Simulation summary

Calculations on the aqueous cleavage of the B-O bond of B(OH)2-OSi(OH)3 (a cluster model of borosilicate glass) by water (helped by H2PO4⁻) (3 further explicit waters, etchant at 1 mol/L, associative path) with ωB97M-V/SMD//B3LYP-D4 (remark: this method missed its lab check) yield an electronic energy change from the isolated reactants to the product complex of -62.5 kJ mol⁻¹.
Calculations on the aqueous cleavage of the Si-O bond of Si(OH)3-OAl(OH)2(H2O) (a cluster model of a silicate of Al) by HF2⁻ (3 further explicit waters, etchant at 1 mol/L, associative path) with ωB97M-V/SMD//B3LYP-D4 (remark: this method missed its lab check; includes the metal's uptake of water; the metal may hold too few waters; forms with a further bridge, which can be much lower, were left out) yield an electronic energy change from the isolated reactants to the product complex of -86.4 kJ mol⁻¹.
With ωB97M-V/SMD//B3LYP-D4, we obtain for the aqueous reaction PH(O)(OCH2CH3)-OCH2CH3 + H3O⁺ (acid hydrolysis of the P-O bond) (plus 3 explicit H2O, etchant conc. 1 M, proceeding associatively) (remark: this method missed its lab check; a structure keeps a stray imaginary mode; probably too high, as the hydronium must stay beside the bond) an electronic energy change from the isolated reactants to the product complex of -51.0 kJ mol⁻¹.
Calculations on the aqueous cleavage of the Si-O bond of Si(OSi(OH)3)2(OH)-OSi(OH)3 (a cluster model of SiO2) by acid hydrolysis with H3O⁺ (plus 3 explicit H2O, etchant conc. 1 M, proceeding associatively) with ωB97M-V/SMD//B3LYP-D4 (remark: this method missed its lab check; probably too high, as the hydronium must stay beside the bond) yield an electronic energy change from the isolated reactants to the product complex of -30.3 kJ mol⁻¹.
With ωB97M-V/SMD//B3LYP-D4, we obtain for Si–Si bond rupture in aqueous medium with OH⁻ as the etching species (silicon represented by the cluster Si(SiH3)2(OH)–SiH3) (plus 3 explicit H2O, etchant conc. 1 M, proceeding associatively) (remark: this method missed its lab check) an electronic energy change from the isolated reactants to the product complex of -156.3 kJ mol⁻¹.
With ωB97M-V/SMD//B3LYP-D4, we obtain for Al–O bond cleavage in Al(OH)2(H2O)-OAl(OH)2(H2O) (a cluster model of Al2O3) by H2O2 in aqueous solution with the reagent's O–O bond left intact (microsolvated by 3 extra waters, 1 mol/L etchant, metal binds the entering ligand first) (remark: this method missed its lab check; includes the metal's uptake of water; the metal may hold too few waters; forms with a further bridge, which can be much lower, were left out) an electronic energy change from the isolated reactants to the product complex of -55.9 kJ mol⁻¹.
With ωB97M-V/SMD//B3LYP-D4, we obtain for the Sn–O cleavage reaction Sn(OH)3–OSi(OH)3 + H2O2 in water (tin silicate cluster model, O–O bond unbroken) (microsolvated by 3 extra waters, 1 mol/L etchant, metal binds the entering ligand first) (remark: this method missed its lab check; includes the metal's uptake of water; the metal may hold too few waters; forms with a further bridge, which can be much lower, were left out) an electronic energy change from the isolated reactants to the product complex of -76.7 kJ mol⁻¹.
Calculations on the aqueous oxidation of the Si-Sb bond of SiH2(OH)-SbH2 (a cluster model of antimony-doped silicon) by peracetic acid (3 further explicit waters, etchant at 1 mol/L, multistep oxidation) with ωB97M-V/SMD//B3LYP-D4 (remark: this method missed its lab check) yield an electronic energy change from the isolated reactants to the product complex of -470.9 kJ mol⁻¹.
With ωB97M-V/SMD//B3LYP-D4, we obtain for the Si–N bond-breaking step in wet etching of silicon nitride by aqueous F⁻ (Si(OH)-NH at one corner of a Si4(NH)6 cage cluster, H at the others) (plus 3 explicit H2O, etchant conc. 1 M, proceeding associatively) (remark: this method missed its lab check) an electronic energy change from the isolated reactants to the product complex of -131.1 kJ mol⁻¹.
With ωB97M-V/SMD//B3LYP-D4, we obtain for the splitting of the silicon model compound SiH2(OH)-SiH2SiH3 at the Si-Si bond by HF in water (plus 3 explicit H2O, etchant conc. 1 M, proceeding associatively) (remark: this method missed its lab check) an electronic energy change from the isolated reactants to the product complex of -146.2 kJ mol⁻¹.
Calculations on the aqueous cleavage of the Hf-O bond of Hf(OH)3-OHf(OH)3 (a cluster model of HfO2) by acetic acid (3 further explicit waters, etchant at 1 mol/L, a path on which the metal first binds the new group) with ωB97M-V/SMD//B3LYP-D4 (remark: this method missed its lab check; includes the metal's uptake of water; the metal may hold too few waters; forms with a further bridge, which can be much lower, were left out) yield an electronic energy change from the isolated reactants to the product complex of -160.9 kJ mol⁻¹.
With ωB97M-V/SMD//B3LYP-D4, we obtain for the Zr-O bond-breaking reaction in aqueous etching of Zr silicate by the F⁻ ion (cluster model Zr(OH)3-OSi(OH)3) (microsolvated by 3 extra waters, 1 mol/L etchant, metal binds the entering ligand first) (remark: this method missed its lab check; includes the metal's uptake of water; the metal may hold too few waters; forms with a further bridge, which can be much lower, were left out) an electronic energy change from the isolated reactants to the product complex of -115.6 kJ mol⁻¹.